DFT results

At the DFT-r2SCAN level, Cr1 O8 P2 in C2/c (at T = 300 K) shows a median group speed of heat-carrying modes in the direction of best heat conduction of 3.1 km/s and a τ$_{median}$ of heat carriers along the axis of largest κ of 5.3 ps.
According to DFT-r2SCAN, AgPt2Se3 in P-3m1 (at 600 K) has a median heat-carrier speed in the least thermally conductive direction of 1.0 km/s and a median lifetime of heat-carrying phonons along the direction of lowest thermal conductivity of 7.0 ps.